Calculated properties

1. an extra Ti atom in hydrogenated amorphous silicon carbonitride (SiCN:H) with 39% H, charge +1, Fermi level at mid-gap, mean over cells' lowest sites: DD-PBE0 on r²SCAN geometries (remark: not checked against measurements; the glass is a bond-switching model) solution energy (against a free Ti atom) -3.81 eV